First-principles data

Q: What does r2SCAN give for Ga7As4Sb3 in R3, No. 146 (at the lattice parameters of In7As4Sb3)?
A: The mean nearest-neighbour distance is 2.674 Å and the ⟨d⟩ from the Ga site to its 4 NNs is 2.730 Å.

Task: estimate the PBEsol result for SnGaTi6 in Pmm2, No. 25.
Answer: V/N 17 Å3/atom

Task: estimate the LDA result for MgZnBiSbN4 in Pc (-1% biaxial strain in the (001) plane).
Answer: computed smallest direct gap 1.422 eV

Task: estimate the mBEEF result for NiPt2Mg in P4/mmm, No. 123 (ferromagnetic order).
Answer: DOS within ~0.4 eV of E_F 0.597 states/eV per atom, near-E_F spin polarization -35.73 % and largest on-site spin moment 0.919 μ_B

Q: What does HSE06 give for MnPdCo4 in Cm, No. 8?
A: The net magnetization is 1.9 μ_B/atom.

Q: What does rev-vdW-DF2 give for Bi2CuNaO2S2 in P-4m2, No. 115?
A: The computed E_g is 0.8 eV.

Q: What does r2SCAN give for TaAu3Te4 in P-42m, No. 111?
A: The DOS within ~0.2 eV of E_F is 0.085 states/eV per atom.

Q: What does HSE12 give for Cu6Pd2Pt in C2/m, No. 12?
A: The DOS within ~0.2 eV of E_F is 0.198 states/eV per atom.

Task: estimate the PBEsol result for Hf2Ba3S7 in I4/mmm, No. 139 (+3.6% shear, axes [110] and [001]).
Answer: electron effective mass m* 0.23 m_e

Task: estimate the HSE06 result for Li2Ba2PBi in P-6m2, No. 187.
Answer: V/N 29 Å3/atom

Task: estimate the r2SCAN result for Ga2Mn3NbC2 in P3m1, No. 156 (non-spin-polarized) (remark: doubtful: it includes the strain energy of another functional's geometry).
Answer: energy referenced to the solution from a ferromagnetic initial guess 521.3 meV per Mn atom

Q: What does PBEsol give for Nb5TaC6 in R32, No. 155 (-0.5% isotropic strain within the (0001) plane)?
A: The DOS within ~0.4 eV of E_F is 0.420 states/eV per atom, the total energy per atom referenced to zero strain is 1.218 meV atom⁻¹ and the ⟨σ_∥⟩ (tension positive) is -2.909 GPa.

Task: estimate the PBEsol result for Ge3Sn3S4Se2 in C2/m, No. 12.
Answer: enthalpy of formation -0.3 eV atom⁻¹

Q: What does vdW-DF-cx give for NbTiSb in I4mm, No. 107?
A: The second-order elastic constant C13 is 91.87 GPa, the second-order elastic constant C33 is 293.1 GPa, the second-order elastic constant C44 is 79.10 GPa, the isotropic Poisson ratio (VRH) is 0.269, the v_L (polycrystal) is 5.697 km s⁻¹ and the isotropic aggregate V_S is 3.201 km s⁻¹.

Task: estimate the r2SCAN result for Sn2AuNi3 in P6/mmm, No. 191.
Answer: enthalpy of formation -0.1 eV atom⁻¹

Task: estimate the PBEsol result for Ba2MgUO6 in Fm-3m (+2% biaxial strain in the (111) plane).
Answer: total energy per atom referenced to zero strain 7.820 meV atom⁻¹ and ⟨σ_∥⟩ (tension positive) 4.180 GPa

Task: estimate the LDA result for GeO2 in Fm-3m, No. 225.
Answer: DOS within ~0.2 eV of E_F 0.086 states/eV per atom

Task: estimate the SCAN result for Au3SrBa in Amm2, No. 38 (under 4 GPa pressure).
Answer: DOS within ~0.2 eV of E_F 0.410 states/eV per atom

Task: estimate the HSE06 result for VZnAgO4 in I-4, No. 82.
Answer: enthalpy of formation -1.7 eV atom⁻¹

Task: estimate the SCAN+rVV10 result for InAuAg2 in P4/mmm, No. 123.
Answer: enthalpy of formation -0.1 eV atom⁻¹

Q: What does LDA give for IrCo3 in Imm2?
A: The net magnetization is 1.0 μ_B/atom.

Task: estimate the PET-MAD-S 1.6 (machine-learned potential) result for PdInF6 in P21/c.
Answer: enthalpy of formation -2.1 eV atom⁻¹

Q: What does rMS-RPBEl give for LiBaSi in P6_3/mmc, No. 194?
A: The enthalpy of formation is -0.1 eV atom⁻¹.

Task: estimate the HSE06 result for AgBaBr6 in R-3m, No. 166.
Answer: computed E_g 0.0 eV